Formula, Symmetry, Method, Result
Pb2SSe, #74, PET-MAD-S 1.6 (machine-learned potential), transverse sound velocity v_t of the polycrystalline aggregate 1.783 km/s; θ_D from elastic constants 194.7 K
wurtzite InN, P63mc, GFN1-xTB (tight binding), softest optical mode frequency at q = 0 (negative if unstable) 67.84 1/cm